PBEsol run on a single Ir adatom at a B step (with a triangular microfacet), with Ru in every second site of its edge, of Ir(111) (remark: the added element's arrangement is assumed) finished: distance to the nearest Ir atom (at the step's foot) = 2.51 Å, Bader charge (at the step's foot) = -0.13 e, magnitude of its Hirshfeld spin moment (at the step's foot) = 0.00 μB
PBEsol run on lone Rh adatom on an Ir-doped Rh(111) surface (1/4 of top-layer sites substituted) (remark: the added element's arrangement is assumed) finished: distance to the nearest Ir atom (at its lowest site) = 2.40 Å, height above the clean surface's outermost atom (at its lowest site) = 1.86 Å, Bader charge (at its lowest site) = 0.03 e, magnitude of its Hirshfeld spin moment (at its lowest site) = 0.00 μB